| compound | symmetry | theory | volume per atom [Å³/atom] |
|---|---|---|---|
| Ta2NiS5 | Cmcm | HSE06+D3 | 18.5 |